First-principles data

[r2SCAN+U] RbGdNiO₃ [Cmcm]: electron effective mass along the a axis = 3.0 m_e, electron effective mass along the c axis = 20 m_e, electron effective mass along b = 23 m_e
[r2SCAN+rVV10] C₁₃H₁₅NO₃ [Cc]: valence-band separation Ev1 − Ev2 = 0.00 eV
[DFT-r2SCAN] Cs₂CaRuH₆ [P3̄m1]: Cs 5p orbital occupancy per atom = 6.0, centre of gravity of the occupied Cs 5p states with respect to the top of the valence band = -9.11 eV, Ru 4d orbital occupancy per atom = 7.7, centre of gravity of the occupied Ru 4d states with respect to the top of the valence band = -1.02 eV, H 1s orbital occupancy per atom = 1.4, centre of gravity of the occupied H 1s states with respect to the top of the valence band = -2.98 eV
[r2SCAN+U] Ba₂YTi₃O₈ [P4/mmm]: maximum sphere-projected spin moment = 0.45 μ_B
[DFT-r2SCAN] Ca₂ZnAl [Fm3̄m]: formation energy per atom = -0.22 eV atom⁻¹
[DFT-HSE06] Sr4N2HI [R-3m]: computed electronic band gap = 2.87 eV
[DFT-r2SCAN] BaMg₂IrZn [P4/mmm] (remark: metallic, and in good metals electrons carry most of the heat): Pugh's ratio B/G = 2.74, longitudinal sound velocity = 3.81 km/s, transverse wave speed cT = 1.89 km/s, average sound speed v_avg = 2.12 km/s, characteristic Debye temperature Θ = 215 K, minimum lattice thermal conductivity κ_min = 0.49 W m-1 K-1
[r2SCAN+rVV10] RbKHgSe [F4̄3m]: nearest-neighbour K–Hg distance = 3.47 Å, nearest-neighbour Rb–Se distance = 3.47 Å